First-principles data

DFT (PBEsol) predicts that the (010) surface of MgZn2O3 (Imm2) (4.8 Å film) has an EA of 4.03 eV.